Computed values

With HSE06, we obtain for substitutional Cd on the Rb site in PdRb$_{3}$H$_{5}$ [P4/mbm, #127] (site 4h at 0.18 0.68 0.5) a transition level above valence band (+1/-1) of 2.54 eV and a transition level below conduction band (+1/-1) of 1.26 eV. With r2SCAN with HSE06 band edges, we obtain for Sb on Si's site in alpha-Si3N4 [P31c] (site 6c at 0.08 0.51 0) a zero phonon line (electron capture at charge 0) of 3.39 eV, a relaxation energy (electron capture at charge 0) of 1.96 eV, a mean phonon energy (electron capture at charge 0) of 59 meV, a classical barrier to nonradiative capture (electron capture at charge 0) of 0.26 eV, an emission peak if radiative (electron capture at charge 0) of 1.43 eV and an emission width at 300 K (electron capture at charge 0) of 0.89 eV. With r2SCAN+rVV10, we obtain for GaNi$_{5}$Se$_{2}$ [I4/mmm, #139] a nearest neighbours (Ni–Se) of 2.31 Å, a nearest neighbours (Ni–Ga) of 2.50 Å and a nearest neighbours (Ni–Ni) of 2.50 Å. With HSE06, we obtain for a random alloy of MoS1.485Te0.515 [R3m] a calculated band gap with spin-orbit coupling of 1.47 eV, a calculated least direct gap of 1.89 eV and a calculated gap bowing of -0.27 eV.